Computed values

Crystal	System	Theory	Remark	Result
GaSe-type Ga2SeTe bilayer in AbbA BaaB stacking with the layers facing each other through their Se planes, each layer Se-Ga-Ga-Te from the interface outward	sites labeled bottom to top, uppercase for anions and lowercase for cations	r2SCAN+rVV10	not checked against measurements	valence band edge Ev relative to the upper vacuum level (at fractional position 0.07 along the line from Γ to K) -5.232 eV; proportion of the valence-band-edge state localised in layer 1 from the bottom 50 %; proportion of the valence-band-edge state localised in layer 2 from the bottom 50 %; E_CBM(Γ) − E_vac (top side) -3.730 eV; layer-resolved CBM weight (layer 1, numbered bottom to top) 50 %; layer-resolved CBM weight (layer 2, numbered bottom to top) 50 %
PtSe2-supported ZrSSe layer (S-Zr-Se bottom to top) in AbC AbC registry	site order bottom to top, uppercase = anion, coherently strained layers	HSE06 on r2SCAN+rVV10 geometries	not checked against measurements	valence band edge Ev at the zone centre relative to the vacuum above the top surface -6.132 eV; proportion of the valence-band-edge state localised in layer 1 from the bottom 98 %; proportion of the valence-band-edge state localised in layer 2 from the bottom 2 %; M-point conduction-band minimum (CBM) measured from the upper-surface vacuum level -5.058 eV; layer-resolved CBM weight (layer 1, numbered bottom to top) 1 %; layer-resolved CBM weight (layer 2, numbered bottom to top) 99 %
monolayer PbGeSSe adopting the SnS structure, with Ge and Se located above Pb and S	structure relaxed starting from a polar configuration	r2SCAN+rVV10	not checked against measurements	valence band maximum relative to the vacuum above (at 0.10 of the way from X to S) -5.087 eV; conduction band edge Ec at 0.90 of the Γ–Y distance from the zone center, relative to the vacuum level on the upper side -3.742 eV
a bilayer of PtSSe (S-Pt-Se from the bottom) on PtSSe (Se-Pt-S from the bottom) in AcB CaB stacking	sites lettered from the bottom, anions in capitals	rev-vdW-DF2 with spin-orbit coupling	not checked against measurements	valence band edge Ev relative to the upper vacuum level (at fractional position 0.25 along the line from Γ to K) -5.156 eV; proportion of the valence-band-edge state localised in layer 1 from the bottom 45 %; proportion of the valence-band-edge state localised in layer 2 from the bottom 55 %; CB minimum w.r.t. the vacuum above the top surface (k at 0.50 of Γ→M) -4.577 eV; layer-resolved CBM weight (layer 1, numbered bottom to top) 64 %; layer-resolved CBM weight (layer 2, numbered bottom to top) 36 %
a bilayer of ZrSSe (S-Zr-Se from the bottom) on GaSe in AbbA CbA stacking	sites lettered from the bottom, anions in capitals, strained to a common lattice	rev-vdW-DF2 with spin-orbit coupling	not checked against measurements	valence band edge Ev relative to the upper vacuum level (at fractional position 0.14 along the line from Γ to K) -5.974 eV; proportion of the valence-band-edge state localised in layer 1 from the bottom 83 %; proportion of the valence-band-edge state localised in layer 2 from the bottom 17 %; M-point conduction-band minimum (CBM) measured from the upper-surface vacuum level -5.373 eV; layer-resolved CBM weight (layer 1, numbered bottom to top) 2 %; layer-resolved CBM weight (layer 2, numbered bottom to top) 98 %
anti-aligned MgBr2-on-SnSe2 bilayer in the AbC AcB registry	site order bottom to top, uppercase = anion, coherently strained layers	optB86b-vdW	not checked against measurements	valence band edge referenced to the upper vacuum level -5.964 eV; E_CBM − E_vac (top side) -5.235 eV
a bilayer of MoSSe (Se-Mo-S from the bottom) on MoSSe (S-Mo-Se from the bottom) in AbA BcB stacking	at -4% biaxial strain, sites lettered from the bottom, anions in capitals	rev-vdW-DF2 with spin-orbit coupling	not checked against measurements	absolute K-point VBM position (referenced to the vacuum above) -6.025 eV; proportion of the valence-band-edge state localised in layer 1 from the bottom 1 %; proportion of the valence-band-edge state localised in layer 2 from the bottom 99 %; conduction band edge Ec at 0.56 of the Γ–K distance from the zone center, relative to the vacuum level on the upper side -4.877 eV; layer-resolved CBM weight (layer 1, numbered bottom to top) 54 %; layer-resolved CBM weight (layer 2, numbered bottom to top) 46 %
an antiparallel bilayer of GaSe-type AlSe on SnS2 in AbC BaaB stacking	sites lettered from the bottom, anions in capitals, strained to a common lattice	rev-vdW-DF2	not checked against measurements	valence band edge referenced to the upper vacuum level -6.014 eV; E_CBM − E_vac (top side) -5.454 eV
monolayer ZrSe2 on a polar monolayer of CuBiP2Se6	√3×√3 on 1×1 cells, rotated by 30°, the polar layer strained to fit, the polar layer's dipole away from ZrSe2, which lies on its side without the Cu	rev-vdW-DF2	not checked against measurements	valence band edge referenced to the upper vacuum level -5.780 eV; E_CBM − E_vac (top side) -5.336 eV
bilayer ZnCl2 of CdI2 type with parallel layers in AbC/BcA stacking	sites labeled bottom to top, uppercase for anions and lowercase for cations	r2SCAN+rVV10	not checked against measurements	VBM vs. upper vacuum level (at 0.19 of Γ→M) -8.144 eV; proportion of the valence-band-edge state localised in layer 1 from the bottom 50 %; proportion of the valence-band-edge state localised in layer 2 from the bottom 50 %; M-point conduction-band minimum (CBM) measured from the upper-surface vacuum level -3.009 eV; layer-resolved CBM weight (layer 1, numbered bottom to top) 50 %; layer-resolved CBM weight (layer 2, numbered bottom to top) 50 %
parallel-aligned GaSe homobilayer with AbbA-BccB stacking order	biaxial strain ε = -2%, site order: bottom to top, uppercase = anion	optB86b-vdW	not checked against measurements	valence band edge referenced to the upper vacuum level -5.748 eV; E_CBM − E_vac (top side) -3.869 eV
a bilayer of H-WSeTe (Se-W-Te from the bottom) in AbA BaB stacking	sites lettered from the bottom, anions in capitals	rev-vdW-DF2	not checked against measurements	valence band edge referenced to the upper vacuum level -4.259 eV; E_CBM − E_vac (top side) -3.414 eV
pair of In2Te3 monolayers isostructural with α-In2Se3 and stacked fourfold side to fourfold side as AcBbA (lower) and BcCaB (upper)	sites labeled bottom to top, uppercase for anions and lowercase for cations	r2SCAN+rVV10	not checked against measurements; a layer's own planes slip at some shifts, so it may keep its form only by symmetry	VBM vs. upper vacuum level (at 0.29 of Γ→M) -5.792 eV; proportion of the valence-band-edge state localised in layer 1 from the bottom 1 %; proportion of the valence-band-edge state localised in layer 2 from the bottom 99 %; E_CBM(Γ) − E_vac (top side) -5.002 eV; layer-resolved CBM weight (layer 1, numbered bottom to top) 50 %; layer-resolved CBM weight (layer 2, numbered bottom to top) 50 %
5-layer stack of InSe in AbbA CaaC BccB CaaC AbbA stacking	sites labeled bottom to top, uppercase for anions and lowercase for cations	r2SCAN+rVV10	not checked against measurements	valence band edge Ev relative to the upper vacuum level (at fractional position 0.07 along the line from Γ to K) -5.670 eV; proportion of the valence-band-edge state localised in layer 1 from the bottom 10 %; proportion of the valence-band-edge state localised in layer 2 from the bottom 24 %; proportion of the valence-band-edge state localised in layer 3 from the bottom 32 %; proportion of the valence-band-edge state localised in layer 4 from the bottom 24 %; proportion of the valence-band-edge state localised in layer 5 from the bottom 10 %
a 6-layer stack of MoS2 in AbA CaC AbA BcB CaC AbA stacking	sites lettered from the bottom, anions in capitals	rev-vdW-DF2	not checked against measurements	valence band edge referenced to the upper vacuum level -5.621 eV; E_CBM − E_vac (top side) -4.772 eV
a bilayer of boron phosphide on MoSSe (S-Mo-Se from the bottom) in AbA Ca stacking	sites lettered from the bottom, anions in capitals, strained to a common lattice	DFT-LDA	not checked against measurements	valence band edge referenced to the upper vacuum level -5.216 eV; E_CBM − E_vac (top side) -4.506 eV
2-QL In2S3 film (α-In2Se3 prototype) with AbBcA–BaCcB stacking and an octahedral–octahedral interface	out-of-plane pressure of 8 GPa, stacking labeled bottom to top, anions in uppercase	HSE06 on r2SCAN+rVV10 geometries	not checked against measurements; a layer's own planes slip at some shifts, so it may keep its form only by symmetry	valence band edge Ev relative to the upper vacuum level (at fractional position 0.39 along the line from Γ to K) -5.305 eV; proportion of the valence-band-edge state localised in layer 1 from the bottom 49 %; proportion of the valence-band-edge state localised in layer 2 from the bottom 51 %; E_CBM(Γ) − E_vac (top side) -3.943 eV; layer-resolved CBM weight (layer 1, numbered bottom to top) 56 %; layer-resolved CBM weight (layer 2, numbered bottom to top) 44 %